DFT results

According to DFT-HSE06, Li2BaSbP (I4mm) has a computed energy gap of 0.54 eV.